r2SCAN run on hexagonal HfNiAl [P-62m, #189] finished: cell parameter a = 6.835 Å, c lattice constant = 3.416 Å, density = 9.521 g/cm3, ⟨dNN⟩ = 2.548 Å, minimum nearest-neighbour distance = 2.415 Å
r2SCAN+D3(BJ) run on InTe [R-3m] (remark: doubtful) finished: electron effective mass m* = 0.26 m_e; vs observed: InTe (tetragonal, I4/mcm): electron mass 0.09 m_e
r2SCAN+rVV10 run on trigonal VHf2S6 [P-31m, #162] finished: cell volume per atom = 20.9 Å³ per atom
r2SCAN run on tetragonal Pt2AgGa [P4/mmm, #123], point defect Si_Ga, 1 in 8 finished: cell parameter a = 2.889 Å, c lattice constant = 7.356 Å, mean dopant–neighbour distance over the 12 closest atoms = 2.672 Å, lattice volume change on a per-atom basis = -0.259 %
LDA run on cubic Li3SrNb4O12 [Im-3, #204], point defect S_O, 1 in 24 finished: density of states within about 0.4 eV of the Fermi energy = 0.162 states/eV per atom
LDA (VWN) run on Cu3Au-type VIr3, point defect In_Ir, 1 in 24 finished: density of states within about 0.4 eV of the Fermi energy = 0.739 states/eV per atom
PBEsol run on ScPd2AgGa2 [P-3m1] (remark: without LO-TO splitting) finished: ω_max(Γ) = 239 cm^-1
HSE06 run on CaAu2GeS2Se2 [C2] finished: cell volume per atom = 26.8 Å³ per atom
optB86b-vdW run on tetragonal Ta6OsRu [P4/mmm, #123] finished: density of states within about 0.4 eV of the Fermi energy = 0.546 states/eV per atom, energy of mixing ΔE_mix (reference states: Ta3Ru and Ta3Os, both in space group P4/mmm) = -2.515 meV per atom
HSE12 run on Y2Cu3GaGe4 [C222] finished: density of states within about 0.4 eV of the Fermi energy = 0.134 states/eV per atom
TPSS run on monoclinic ordered Sn0.5Si0.3Ge0.2 [Cm, #8] finished: density of states within about 0.4 eV of the Fermi energy = 0.090 states/eV per atom
PBEsol run on tetragonal Hg2SnSiAs4(100) slab [I-4, #82], 9.0 Å film finished: EA = 4.37 eV
r2SCAN run on La2MoO5 [I4/m], Sb substituting for Mo, 1 in 4 (remark: doubtful) finished: net μ_spin per cell = 1 μ_B
r2SCAN run on tetragonal Na2TlNbO4(100) slab [I-42m, #121], 11.8 Å film (remark: doubtful: it includes the strain energy of another functional's geometry) finished: surface formation energy = 0.56 J/m²
HSEsol run on rhombohedral Mg2PtGaO6 [R3, #146], point defect Ge_Ga, 1 in 4 finished: density of states within about 0.4 eV of the Fermi energy = 0.280 states/eV per atom
OFR2 run on monoclinic Pd6In3Sn5 [Cm, #8] finished: density of states within about 0.4 eV of the Fermi energy = 0.373 states/eV per atom